Simulation summary

[r2SCAN] Ca2AuP [Fm-3m]: heat of formation = -1.03 eV atom⁻¹
[LDA] In3AgAs2S2 [P-4m2, tetragonal]: heat of formation = -0.34 eV atom⁻¹
[HSE06] InLaY2O [P4/mmm, tetragonal] (remark: doubtful: it includes the strain energy of another functional's geometry): heat of formation = -1.48 eV atom⁻¹
[HSE06] Ga4CuPd [P4/mmm, tetragonal] (remark: doubtful: it includes the strain energy of another functional's geometry): heat of formation = -0.32 eV atom⁻¹